Calculated properties

Ga2MgTe4 (#82), Cd on the Mg site, 1 in every 5 substituted / r²SCAN+D3(BJ) / substitution energy 0.91 eV
GaIn3P2Sb2 (#160), neutral vacant In site (next to 4 P), 32-atom supercell, referenced to the pure elements / HSE (remark: doubtful: it includes the strain energy of another functional's geometry) / defect formation energy 4.49 eV
α-MoB2 (P6/mmm), Nb substituting for Mo, 12.5% Nb / BEEF-vdW / density of states within about 0.4 eV of the Fermi energy 0.493 states/eV per atom
BiScS2(010) (#15), 9.1 Å thick layer / r²SCAN / mean nearest-neighbour distance 2.568 Å / vertical distance between the film's topmost and bottommost nuclei 7.577 Å / shortest interatomic distance 2.449 Å
AuPtCa2(010) (#38), 7.8 Å thick layer / MVS / electron work function 2.99 eV
SnPb3O6(11-20) (#148), 5.9 Å thick layer / HSE / E_vac − E_VBM 5.87 eV
MoHfO4(110) (#141), 7.0 Å thick layer / r²SCAN (remark: doubtful: two programs disagree under PBEsol) / magnetic moment per atom 0.33 μB per atom
Rh5V, (010) surface slab, ≈11 Å thick, Rh → Pd substitution at the outermost Rh sites / TM / density of states within about 0.2 eV of the Fermi energy 1.032 states/eV per atom
LiCaMgSiN3 (C2/m), S substituting for N (4-fold site), 1 in 12 / r²SCAN / net spin magnetisation per cell 1 Bohr magnetons / maximum atom-resolved spin moment 0.070 Bohr magnetons
Ru2TaHf3 (#123) / vdW-DF2 / density of states within about 0.4 eV of the Fermi energy 0.638 states/eV per atom
Ru2FeCr12 (#87) / r²SCAN (remark: doubtful) / E_f 0.30 eV per atom
ScCsGeBr6(11-20) (#149), 7.0 Å thick layer / SG4 / computed electronic band gap 3.09 eV